When PtLi in P-6m2 is calculated with r²SCAN, the computed band gap is 0.00 eV.
We ran PBE0@PBE on dolomite CaMgC2O6 in R-3 and found that its computed band gap is 8.06 eV.
When Al2BP3 in I-4m2 (+1% uniaxial strain along [100]) is calculated with GGA-PBEsol, the computed band gap is 0.66 eV.
When Li2CaSiO4 (lithium calcium orthosilicate) in I-42m is calculated with GGA-PBEsol, the computed band gap is 5.33 eV.
Experiment gives GaP (F-43m) a band gap of 2.2 eV (p-type). When GaP (gallium monophosphide) (+0.8% biaxial strain in the (001) plane) is calculated with revTPSS, the computed band gap is 1.44 eV.
In the lab, CsF (Fm-3m) shows a band gap of 9.8 eV (single crystal, direct). We ran SCAN on rock-salt CsF in Fm-3m and found that its computed band gap is 6.08 eV.
When Pt3Ir in P-6m2 (on the lattice of Ru3Ir) is calculated with GGA-PBEsol, the computed band gap is 0.00 eV.
We ran r²SCAN on MoHfN in P3m1 (on the lattice of HfMoC) and found that its computed band gap is 0.00 eV.